First-principles data

ordered PbTe0.5Se0.5 (space group P4/mmm, tetragonal) was studied in PBE, where its cell volume per atom equals 32.9 Å³ per atom.
Within HSE06@PBE, ordered Ga0.5Al0.5P0.5Sb0.5 (space group R3m, rhombohedral) is found to have a computed Eg^dir of 0.889 eV.
The (010) surface plane of ordered In0.25Ga0.5Al0.25P (space group Cm, monoclinic) (7.8 Å film) was studied in PET-MAD-S 1.6 (machine-learned potential), where its surface energy γ equals 0.75 J m⁻².
Within PBE, the (100) surface of HfNi2Si2 (space group I4/mmm) (7.5 Å film) is found to have an average nearest-neighbour interatomic distance of 2.359 Å, a distance between the top and bottom atomic planes of the slab of 6.065 Å and a separation of the closest pair of atoms of 2.233 Å.
Within PBEsol, NiPt3As8 (space group R-3, rhombohedral) is found to have a bulk modulus K of 148 GPa.
The (100) surface plane of ordered Zr0.5Ti0.5Si (space group Pmn21, orthorhombic) (3.7 Å film) was studied in PBE, where its surface energy γ equals 1.88 J m⁻².
Within r²SCAN, Ga substituting for Al (6-fold site) in Al2SiO5 (space group Pnnm) (1 in 8) is found to have a substitutional energy of 3.26 eV.
HfZr2N3 (space group P-3m1) was studied in PET-OMAD-S (machine-learned potential), where its lowest zone-center optical phonon frequency (negative if imaginary) equals 122.7 cm⁻¹.
A neutral B interstitial in antifluorite Mg2Ge (space group Fm-3m) (24-atom cell) was studied in PBEsol (remark: doubtful), where its net spin magnetisation per cell equals 0.095 μ_B and its maximum spin magnetic moment on a single atom equals 0.019 μ_B.
Within r²SCAN, Rb2ZnNiCl6 (space group P-3m1, trigonal) is found to have a total magnetic moment per atom of 0.20 Bohr magnetons per atom.
A free-standing 2D crystal of AlSe (space group C2/m, monoclinic) (3 layers) was studied in r2SCAN+D3(BJ), where its me* equals 0.38 m_e.
Within PBE, a neutral As vacancy (site 2 of 4) in ordered Ga0.75Al0.25As (space group Pm, monoclinic) (32-atom cell, from the pure elements) is found to have an E_form of 3.24 eV.
Within PBE, a Sb dopant on a Se site in a sheet of ordered InSe0.5S0.5 (11.1% Sb) is found to have a net spin magnetisation per cell of 0.998 μ_B and a maximum spin magnetic moment on a single atom of 0.483 μ_B.
Within MACE-MPA-0+D3(BJ) (machine-learned potential), a free-standing 2D crystal of ordered Hf0.5Zr0.25Ti0.25S2 (space group C2/m, monoclinic) (1 layer) is found to have a ΔHf of -1.51 eV per atom.
Within PBEsol, the (010) surface plane of Ga2AlPAs2 (space group Imm2, orthorhombic) (6.0 Å film) (remark: doubtful: it includes the strain energy of another functional's geometry) is found to have a surface energy γ of 0.82 J m⁻².
A free-standing 2D crystal of ordered MoSe0.75S0.25Te was studied in PBE0@PBE (remark: doubtful), where its conduction band minimum below the vacuum level equals 3.63 eV.